Calculations on TlCu3SeS (space group #12) with hybrid DFT (HSE06) (remark: doubtful: the cell and its end members may not have kept one structure) yield a mixing energy relative to TlCu3Se2 and TlCu3S2 in the C2/m structure of 7.687 meV per atom.